Simulation summary

At the r2SCAN+rVV10 level, CO/Mo(110), clean surface (molecular adsorption, coverage 0.89 nm⁻²) shows a shortest adsorbate–surface O–Mo distance of 2.29 Å, a shortest adsorbate–surface C–Mo distance of 1.96 Å and a largest C-O bond length change, adsorbed minus free molecule of 0.141 Å.
At the CCSD(T)//ωB97X-D3(BJ) level, the gas-phase ion-pair formation e⁻ + TaCl4 → TaCl3⁺ + Cl⁻ + e⁻ (remark: not checked against measurements) shows a reaction threshold energy from thermochemistry at 0 K of 8.33 eV.
According to scalar-relativistic r2SCAN, a free pair of neutral krypton and rhodium atoms (most stable electronic state found, plus sign indicates excess positive charge on the Rh side) has an electric dipole moment at an internuclear distance of 2.2 Å of -0.16 D, an electric dipole moment at an internuclear distance of 2.4 Å of -0.56 D, an electric dipole moment at an internuclear distance of 2.6 Å of -2.24 D, an electric dipole moment at an internuclear distance of 2.8 Å of -1.82 D and an electric dipole moment at an internuclear distance of 3 Å of -1.41 D.
According to HSE06-D3(BJ)//r2SCAN+rVV10, the reaction O-H* + benzaldehyde → O-(benzaldehyde·H)* on methylated amorphous SiO2 with 2.8 × 10¹⁴ Si-CH3/cm² and 1.4 × 10¹⁴ OH/cm² (SiOCH model) (lateral cell area: 1.45 nm²) (remark: r2SCAN+rVV10 missed its lab check on barriers; a lower, reacted state exists; one patch of a glass that a learned potential made; the slab may have a lower form) has an activation barrier from the adsorbed state of 1.65 eV.
At the r2SCAN meta-GGA level, the hcp Ru(0001) / Si-terminated fluorite NiSi2(111) junction (lower crystal first, 13:7 ratio of surface cells, max. strain 1.7%, 5° between close-packed directions of adjacent crystals) (remark: this method missed its lab check; an idealized interface) shows a work of adhesion between the lower Ru and the upper NiSi2 of 3.60 J m⁻².
According to r2SCAN with spin–orbit coupling, A15 Mo3Al (r²SCAN geometry) has a ballistic-limit conductance per cross-sectional area, current crossing the (001) plane of 0.561 ×10¹⁵ S/m², a ballistic-limit conductance per cross-sectional area, current crossing the (110) plane of 0.491 ×10¹⁵ S/m² and a ballistic-limit conductance per cross-sectional area, current crossing the (111) plane of 0.502 ×10¹⁵ S/m².
According to r2SCAN+rVV10, wurtzite-structure AlN containing 8.33 at.% calcium and 8.33 at.% silicon relative to total cations ((0001) growth plane, 0% biaxial strain, one quasi-random Al40Ca4Si4N48 simulation cell, free of domain walls) (remark: this method missed its lab check) has a substrate-clamped piezoelectric constant d33,f in the out-of-plane direction of 4.56 pm/V.
At the r2SCAN-D4//ωB97X-D3(BJ) level, the Pd(OAc) + rearranged OAc⁺ + 2e⁻ channel in the electron ionization of gas-phase Pd(OAc)2 (remark: not checked against measurements) shows a reaction threshold energy from thermochemistry at 0 K of 11.56 eV.
According to r2SCAN meta-GGA, P on N's site in wurtzite GaN (P63mc) (charge 0, C3v symmetry) has an average distance between the defect P atom and 4 neighboring Ga atoms of 2.200 Å and a net spin magnetic moment of 0 μB.
At the ωB97M-V//ωB97X-D3(BJ) level, the gas-phase dissociative ionization e⁻ + Ru(allyl)Cl(CO)2 → Ru(allyl)Cl(CO) + CO⁺ + 2 e⁻ (remark: not checked against measurements) shows a reaction threshold energy from thermochemistry at 0 K of 15.30 eV.
According to HSE06 on r2SCAN+rVV10 geometries, polar orthorhombic (Pca21) ZrO2 with Ba on 3.12% of the cation sites and compensating vacancies on 1.56% of the O sites ((001) film at 0% biaxial strain, one quasi-random Zr31BaO63 cell, uniform polarization reversal with the polar and spacer layers swapping roles) has a calculated E_gap (at the transition state) of 5.38 eV.
According to transition-state theory on RPBE//r2SCAN+rVV10, the etch step (*N)2(*NH)Si(NH2) + H2O(g) → (*N)2(*NH)Si(OH) + NH3(g) (H2O replacing NH2) on β-Si3N4 (0001) slab with 6.0 surface NH2 and 6.0 surface NH per square nanometer (lateral cell area of 1.50 nm²) (remark: r2SCAN+rVV10 missed its lab check on barriers) has a base-10 logarithm of the forward rate per unoccupied site in s⁻¹, from the gas at 1 Torr, 25 °C of -27.2, a base-10 logarithm of the forward rate per unoccupied site in s⁻¹, from the gas at 1 Torr, 250 °C of -14.8 and a base-10 logarithm of the forward rate per unoccupied site in s⁻¹, from the gas at 1 Torr, 600 °C of -8.2.
According to HSE06 on r2SCAN geometries, an O atom (bonded to 1 In and 3 Zn; 2.97 Å from the defect) at an O vacancy (charge +2; the missing O was bonded to 1 In, 1 Ga and 1 Zn; nearest metals In at 2.2 Å, Zn at 2.2 Å, Ga at 2.8 Å, Zn at 3.1 Å and In at 3.5 Å) in amorphous InGaZnO4 of low density (5.24 g/cm³) (remark: such values missed their lab check; a learned potential made the glass; includes a lasting rearrangement of the glass) has a ¹⁷O C_Q of 3.22 MHz.
According to r2SCAN meta-GGA, a Zn atom (bonded to 4 O; 2.96 Å from the defect) at an O vacancy (charge +2; the missing O was bonded to 1 In, 1 Ga and 2 Zn; nearest metals Zn at 2.0 Å, Ga at 2.1 Å, In at 2.3 Å, Zn at 2.8 Å and Zn at 3.0 Å) in a-In–Ga–Zn–O with cation ratio In:Ga:Zn = 5:1:6 (remark: not checked against measurements; a learned potential made the glass; without the cell's charged background, about 0.2 eV higher per unit of positive charge; with the core hole its sign may differ) has a Zn 1s XPS binding energy shift (initial-state approximation) referenced to the mean of all Zn sites in the defect-free film of 0.17 eV and a Zn 1s BE shift (initial state only, same atom, defective minus pristine) of 0.31 eV.
At the r2SCAN on r2SCAN+rVV10 geometries level, an unsupported 2-cation-layer (001) slab cleaved from ferroelectric o-ZrO2 (Pca21) (polar along c, each face carrying 2 H2O per 27 Å² cell, with 1 H⁺ fewer on the positive face and 1 more on the negative face) (remark: not checked against measurements; sensitive to the arrangement of H) shows an E_vac(P+ face) − E_vac(P− face) of 0.35 eV.
At the PBE0-D3(BJ)//ωB97X-D3(BJ) level, the gas-phase ion-pair formation e⁻ + Ru(C6H6)(chd) → Ru(chd)⁻ + C6H6⁺ + e⁻ (chd: 1,3-cyclohexadiene) (remark: not checked against measurements) shows a reaction threshold energy from thermochemistry at 0 K of 11.68 eV.
At the r2SCAN-D4//ωB97X-D3(BJ) level, the gas-phase dissociative ionization e⁻ + Mo(CO)4(CNMe) → Mo(CO)4 + CNMe⁺ + 2 e⁻ (CNMe: methyl isocyanide) (remark: not checked against measurements) shows a reaction threshold energy from thermochemistry at 0 K of 12.96 eV.
At the DD-PBE0 level, interstitial oxygen in amorphous indium gallium oxide (In:Ga = 2:1) (peroxide-type site, coordination in charge state 0: O_a (Ga 1.90 Å, In 2.28 Å), O_b (Ga 1.89 Å, In 2.48 Å)) (remark: a learned potential made the glass; not checked against measurements, and a related check on crystals missed; a single hole may be bound too weakly; one site in one model; a lower form of another sort isn't counted) shows an effective Hubbard correlation energy U of the defect of -0.85 eV.
According to harmonic transition-state theory on rev-vdW-DF2, cyclo[C(C(CH)(CH3))CCHC(CH3)(O)CHCH]* + O* → cyclo[C(C(C)(CH3))CCHC(CH3)(O)CHCH]* + OH* on Ru(10-11) (remark: this method missed its lab check on barriers) has a log10(kf/s⁻¹) at 200 °C, per site at unit coverages of -3.9, a log10(kf/s⁻¹) at 300 °C, per site at unit coverages of -0.8, a log10(kf/s⁻¹) at 400 °C, per site at unit coverages of 1.3 and a log10 of the reverse rate constant in s⁻¹ at 300 °C, per site at unit coverages of 2.2.
According to RPBE, substitutional hafnium on the titanium site in rocksalt TiN (remark: not checked against measurements) has a defect relaxation volume of 5.3 Å^3, a biaxial strain coefficient of the formation energy, (001) plane, tensile strain positive of -134 meV/% and a formation energy change per unit tensile strain under [100] uniaxial stress of -55 meV/%.
At the r2SCAN+rVV10 level, the reaction Si-N + H2 → Si-H + H-N of one molecule with one Si-N bond in Si44N62H26 model of a-SiN:H with 20% hydrogen content (attack at the Si of one SiN4 unit, 1.71 Å bond taken as typical, leaving N shared by 3 Si at 111° and 131° to this bond) (remark: the glass is a bond-switching model; the attacked bond doesn't fully break) shows a change in zero-point energy on reaction (from the free molecule and the empty glass) of 0.29 eV.
According to r2SCAN+rVV10, the hydroxyl-covered (111) facet of bixbyite-structured In2O3 carrying 3.4 bridged OH groups per square nanometer, after taking up 0.6 HF per square nanometer (lateral cell area of 1.78 nm²) (remark: from a provisional projection) has a mean F-In ICOHP for added F bonded to 1 In of -4.39 eV and a mean F-In bond order (ICOBI) for added F bonded to 1 In of 0.43.
According to r2SCAN+rVV10, a shorted FeCAP made of (001)-oriented Pca21 HfO2 and Mo(110) electrodes (6 cation planes thick, bcc Mo strained to fit the film, abrupt single-domain model, polarization counted from cubic fluorite, at the interface that the polarization points away from) (remark: not checked against measurements) has an interface distance d from the film's terminal cations to the electrode's first atomic layer of 2.80 Å, an interface-plane rumpling on the electrode side of 0.27 Å, a Bader charge per unit area of the electrode half nearer the interface of 3.17 e/nm², a ⟨q_Bader⟩ of the film's outermost O atoms of -1.24 e and a maximum height of the film's O atoms above its outermost cation plane of 1.49 Å.
At the r2SCAN-D4//ωB97X-D3(BJ) level, gaseous TiI3 (name: titanium triiodide) shows a vertical ionisation energy (VIE) of 8.01 eV.
According to DFT-LDA, wurtzite AlN with Mg on 16.7% of the cation sites and Ta on 8.33% of the cation sites ((0001) film at +1% biaxial strain, one quasi-random Al36Mg8Ta4N48 cell, single domain) (remark: not checked against measurements) has an e33 of 2.30 C/m2, an e31 of -0.59 C/m2, an e15 of -0.25 C/m2 and a substrate-clamped piezoelectric coefficient (e31,f) of -1.72 C/m2.
According to harmonic transition-state theory on r2SCAN+rVV10//rev-vdW-DF2, splitting of Rh(CO)4* into Rh(CO)3* and CO* on the (111) face of rhodium with preadsorbed oxygen at 4.0 × 10¹⁴ cm⁻² (simulation cell of 1.01 nm² in the surface plane) (remark: the same calculation in rev-vdW-DF2 missed its lab check on clean surfaces' barriers; the layer rearranges into a higher form than its reference, and a lower one may exist; the search may have missed a lower arrangement of the layer; the slab's lower magnetic state isn't used) has a log10 of the reverse rate constant in s⁻¹ at 300 °C, per site at unit coverages of 6.4.
According to r2SCAN + Boltzmann transport, SrAg2Si2 (I4/mmm) (remark: this method missed its lab check) has an electron mean free path in the a direction at 295 K, as the ρλ product over the electron-phonon resistivity of 14.7 nm, an EMFP at 295 K, ∥ c (ρλ product / phonon-limited resistivity) of 16.5 nm, a current-weighted electron mean free path along the a axis at 295 K of 15.3 nm and a current-weighted electron MFP along c at 295 K of 16.5 nm.
At the r2SCAN meta-GGA level, an In atom (bonded to 5 O; 3.77 Å from the defect) at an O vacancy (charge 0; the missing O was bonded to 3 In; nearest metals In at 1.7 Å, In at 2.0 Å, In at 2.1 Å, In at 3.7 Å and In at 3.7 Å) in a-In-Ga-O (cation ratio In:Ga = 3:1) (remark: not checked against measurements; a learned potential made the glass; the structure isn't a minimum in HSE06; it may ionize in a larger cell; with the core hole its sign may differ) shows an In 1s XPS binding energy shift (initial-state approximation) referenced to the mean of all In sites in the defect-free film of 0.10 eV and an In 1s BE shift (initial state only, same atom, defective minus pristine) of 0.06 eV.
At the PBE0-D3(BJ) on r2SCAN+rVV10 geometries level, the reaction B-C + H2O → B-OH + H-C of one molecule with one B-C bond in amorphous SiBCN with 8 at.% H (Si28B24N54C8H10 model) (minimum from a search over such bonds) (remark: barely checked against measurements; the glass is a bond-switching model; this glass's gap and easiest reactions may be those of defects; probably about 0.2 eV too low, to judge by coupled cluster on molecules; the molecule may have easier ways to react) shows a transition state energy ETS (referenced to the free gas and pristine glass) of -0.09 eV.
According to HSE06 hybrid DFT, substitutional phosphorus on the oxygen site in monoclinic Ga2O3 (charge +2, spin 1/2, on the O site with 3 Ga at a mean 1.91 Å, about C1 symmetry, nucleus: O with 3 Ga at 1.84 to 1.99 Å, 2.87 Å from the atom with the most spin) (remark: this charge is never the stable one) has an atomic p spin population ρp (PAW sphere) of 0.045 electrons.
According to LAK on r2SCAN geometries, a Zn atom (bonded to 4 O; 3.84 Å from the defect) at interstitial H (charge -1; as a hydroxyl; nearest metals Ga at 2.4 Å, Zn at 2.6 Å, In at 3.0 Å, Ga at 3.1 Å and Zn at 3.3 Å) in a-In–Ga–Zn–O with cation ratio In:Ga:Zn = 1:3:2 (remark: such values missed their lab check; a learned potential made the glass; metals trap two of the electrons, and in HSE06 such forms are almost never as stable as charge +1; includes a lasting rearrangement of the glass) has a zinc-67 quadrupolar coupling C_Q of 21.4 MHz.
At the HSE06 on r2SCAN geometries level, S-doped InP (F-43m, 6.25% of P sites substituted, 1.2×10²¹ cm⁻³) (ordered neutral dopants, r2SCAN+rVV10 lattice parameters of the pristine host, spin-orbit coupling neglected) (remark: not checked against measurements) shows a folding-corrected band slope dE/dk at the Fermi surface relative to the undoped band's of 1.01, a Fermi-surface spectral weight of the unfolded band of 76 %, a S contribution to the band at the Fermi level of 6.2 % and a pre-doping band weight on the replaced atom at EF of 2.7 %.